Computed values

Zr-site Rh in amorphous Ru50Zr50, mean of the per-site values
functional: PBEsol on r2SCAN geometries
remark: the same calculation in r2SCAN missed its lab check; a learned potential made the glass; some hops end in hardly any well; only 1 site gave a value; sites were chosen for an easy hop of the host's atom
activation energy of the vacancy hop relative to Zr's own (barrier difference less binding): 0.18 eV

Mo on Zr's site in amorphous Ru50Zr50, mean over sites
functional: PBEsol on r2SCAN geometries
remark: the same calculation in r2SCAN missed its lab check; a learned potential made the glass; only 1 site gave a value; sites were chosen for an easy hop of the host's atom
activation energy of the vacancy hop relative to Zr's own (barrier difference less binding): 0.45 eV

Zr-site Cu in amorphous ZrB2, mean of the per-site values
functional: RPBE on r2SCAN geometries
remark: not checked against measurements; a learned potential made the glass; some hops differ from the host atom's; some hops end in hardly any well; sites were chosen for an easy hop of the host's atom
activation energy of the vacancy hop relative to Zr's own (barrier difference less binding): -0.92 eV

Zr-site Ir in amorphous Ru50Zr50, mean of the per-site values
functional: PBEsol on r2SCAN geometries
remark: the same calculation in r2SCAN missed its lab check; a learned potential made the glass; only 1 site gave a value; sites were chosen for an easy hop of the host's atom
activation energy of the vacancy hop relative to Zr's own (barrier difference less binding): 0.20 eV

Zr-site Al in amorphous Ni50Zr50, mean of the per-site values
functional: PBEsol on r2SCAN geometries
remark: the same calculation in r2SCAN missed its lab check; a learned potential made the glass; some hops differ from the host atom's; only 2 sites gave a value; sites were chosen for an easy hop of the host's atom
activation energy of the vacancy hop relative to Zr's own (barrier difference less binding): 0.22 eV

Zr-site Ru in amorphous Ni50Zr50, mean of the per-site values
functional: r2SCAN
remark: this method missed its lab check; a learned potential made the glass; only 1 site gave a value; sites were chosen for an easy hop of the host's atom
activation energy of the vacancy hop relative to Zr's own (barrier difference less binding): 0.94 eV